DFT results

When an atomically thin sheet of VNb3S4Se4 is calculated with MACE-MPA-0 (machine-learned potential) (remark: doubtful: the cell and its end members may not have kept one structure), the energy of mixing from VSSe and NbSSe as such sheets is 13.07 meV/atom. When an atomically thin sheet of V3NbS4Se4 is calculated with MACE-MPA-0 (machine-learned potential) (remark: doubtful: the cell and its end members may not have kept one structure), the energy of mixing from VSSe and NbSSe as such sheets is 9.234 meV/atom. When a sheet of NbVS2Se2 is calculated with GGA-PBE (remark: doubtful: the cell and its end members may not have kept one structure), the energy of mixing from VSSe and NbSSe as such sheets is 3.901 meV/atom.